Task: estimate the RPBE ΔSCF on r2SCAN+rVV10 geometries result for a C atom (in C8H20N2Si; bonded to 2 H, N and C; C-N 1.46 Å, C-C 1.52 Å; one of 2 alike) of reacted SiH2(NEt2)2 (split into C8H21N2Si (on Mo) and H (on Mo)) on bare Mo(110) (coverage 0.65 per nm²) (remark: its lab check passed, but had no case like this; other products may be lower).
Answer: BE(C 1s) relative to the Fermi edge with single-line experimental calibration 285.64 eV